Computed values

We ran B3LYP-D4/C-PCM with no outer waters on aqueous-phase [Ga(C₂H₈N₂)(H₂O)₄]3+ (octahedral, singlet, ligand bound by 2 amine N; ligand, in any protonation state: ethylenediamine) and found that its gallium–amine nitrogen bond length is 2.038 angstrom, its shortest Ga–OH2 bond length is 2.030 angstrom and its longest Ga–OH2 bond length is 2.046 angstrom.